formula	system	method	remark	result
amorphous InGaZnO4	O atom (bonded to 2 In, 1 Ga and 1 Zn; 2.55 Å from the defect) at interstitial H (charge +1; as a hydroxyl; nearest metals Zn at 2.2 Å, In at 2.6 Å, Ga at 2.7 Å, In at 2.8 Å and Ga at 2.9 Å)	r2SCAN meta-GGA	such values missed their lab check; a learned potential made the glass	¹⁷O quadrupole coupling C_Q (eQV_zz/h) -3.37 MHz; quadrupolar asymmetry parameter η_Q 0.68
a-In–Ga–Zn–O with cation ratio In:Ga:Zn = 2:1:2	O atom (bonded to 2 Ga and 2 Zn at 1.83 to 2.24 Å), defect-free, quenched sample 3	r2SCAN meta-GGA	such values missed their lab check; a learned potential made the glass	¹⁷O quadrupole coupling C_Q (eQV_zz/h) 4.70 MHz; quadrupolar asymmetry parameter η_Q 0.68
a-In–Ga–Zn–O with cation ratio In:Ga:Zn = 2:1:1	O atom (bonded to 2 In and 2 Ga; 3.06 Å from the defect) at interstitial H (charge +1; as a hydroxyl; nearest metals In at 2.5 Å, Ga at 2.7 Å, In at 2.7 Å, In at 2.8 Å and In at 3.1 Å)	r2SCAN meta-GGA	such values missed their lab check; a learned potential made the glass	¹⁷O quadrupole coupling C_Q (eQV_zz/h) 2.32 MHz; quadrupolar asymmetry parameter η_Q 0.53
a-In–Ga–Zn–O with cation ratio In:Ga:Zn = 3:1:1	O atom (bonded to 4 In; 3.97 Å from the defect) at interstitial H (charge -1; as a hydroxyl; nearest metals In at 2.5 Å, Zn at 2.7 Å, In at 2.7 Å, In at 2.8 Å and In at 3.1 Å)	LAK on r2SCAN geometries	such values missed their lab check; a learned potential made the glass; it may ionize in a larger cell; metals trap two of the electrons, and in HSE06 such forms are almost never as stable as charge +1; includes a lasting rearrangement of the glass	¹⁷O quadrupole coupling C_Q (eQV_zz/h) 3.09 MHz
In-Ga-O in the amorphous phase (In:Ga at. ratio 3:1)	O atom (bonded to 3 In; 3.60 Å from the defect) at an O vacancy (charge +2; the missing O was bonded to 4 In; nearest metals In at 2.3 Å, In at 2.3 Å, In at 2.5 Å, In at 3.0 Å and In at 3.2 Å)	r2SCAN meta-GGA	such values missed their lab check; a learned potential made the glass; includes a lasting rearrangement of the glass	¹⁷O quadrupole coupling C_Q (eQV_zz/h) 4.66 MHz; quadrupolar asymmetry parameter η_Q 0.33
amorphous In-Ga-Zn oxide (In:Ga:Zn = 1:3:6)	O atom (bonded to 1 In, 1 Ga and 2 Zn at 1.93 to 2.12 Å), defect-free, quenched sample 4	r2SCAN with semicore states	such values missed their lab check; a learned potential made the glass	¹⁷O quadrupole coupling C_Q (eQV_zz/h) -1.71 MHz
a-In–Ga–Zn–O with cation ratio In:Ga:Zn = 1:1:2	O atom (bonded to 1 In, 1 Ga and 1 Zn; 2.85 Å from the defect) at an O vacancy holding one H (charge -1; as H on metal; the missing O was bonded to 2 Ga and 1 Zn; nearest metals Ga at 1.6 Å, Zn at 2.0 Å, In at 3.0 Å, Zn at 3.2 Å and Zn at 3.4 Å)	LAK on r2SCAN geometries	such values missed their lab check; a learned potential made the glass; it may ionize in a larger cell; metals trap two of the electrons, and in HSE06 such forms are almost never as stable as charge +1; includes a lasting rearrangement of the glass	¹⁷O quadrupole coupling C_Q (eQV_zz/h) 5.17 MHz
a-In–Ga–Zn–O with cation ratio In:Ga:Zn = 2:2:1	O atom (bonded to 1 In and 2 Ga; 3.80 Å from the defect) at interstitial H (charge +1; as a hydroxyl; nearest metals Zn at 2.4 Å, Zn at 2.6 Å, In at 2.7 Å, In at 2.7 Å and In at 2.8 Å)	LAK on r2SCAN geometries	such values missed their lab check; a learned potential made the glass	¹⁷O quadrupole coupling C_Q (eQV_zz/h) 4.71 MHz